First-principles data

Calculations on Cu1 F6 Sn1 (C2/c) with r2SCAN+U yield a formation energy of -2.40 eV/atom.

Calculations on ErNi2B2 (C2/c) with DFT-r2SCAN yield a formation energy of -0.62 eV/atom.

With DFT-r2SCAN, we obtain for Nd3Ga (Pm-3m) a formation energy of -0.29 eV/atom.

With DFT-r2SCAN, we obtain for Ga16 Pt7 Zr6 (Fm-3m) a formation energy of -0.73 eV/atom.

Calculations on At1 Gd1 Po1 (Pmmn) with r2SCAN+rVV10 yield a formation energy of -1.31 eV/atom.

With r2SCAN+rVV10, we obtain for Al1 Bi1 In2 S6 (C2/c) a formation energy of -0.73 eV/atom.

With DFT-r2SCAN, we obtain for PtIrO4 (P2/m) a formation energy of -0.76 eV/atom.

With DFT-r2SCAN, we obtain for Al1 Fe1 Li1 Mo1 (F-43m) a formation energy of -0.04 eV/atom.